Calculated properties

Task: estimate the r2SCAN result for skutterudite Ru4LaP12 (under biaxial strain of -2.4% in the (111) plane).
Answer: lattice parameter a 7.991 Å, crystal density 5.961 g cm⁻³, mean nearest-neighbour distance 2.321 Å, smallest first-neighbour distance of phosphorus 2.257 Å, distance from phosphorus to the furthest atom in its first coordination sphere 2.363 Å and ε⊥ (normal to the (111) plane) 1.500 %
Experiment gives Ru4LaP12 (filled skutterudite, Im-3) a = 8.06 Å (high-pressure synthesis).